O guest atom in an interstitial hole of the asymmetric 22° (10 -9 -1 7)/(5 -11 6 7) grain boundary of A3 (hcp) Ru, site ranked 85 of 136 from the most stable by a learned potential, 0.84 solute atoms per nm²; r2SCAN meta-GGA (remark: not checked against measurements); solute energy relative to that at its most favourable site in bulk Ru (negative values indicate a segregation tendency) -0.94 eV